r²SCAN run on Ag2H2P2O7 [Fddd] finished: effective mass of electrons = 0.51 mₑ
r2SCAN+rVV10 run on C₁₈H₁₁IN₂O [P1̄] finished: effective mass of electrons = 11.00 mₑ
r2SCAN+rVV10 run on C₁₂H₂₁N₂NaS [P1̄] finished: effective mass of electrons = 25.00 mₑ
r2SCAN+rVV10 run on Ag₂TlAsCl₆ [R3] finished: effective mass of electrons = 1.40 mₑ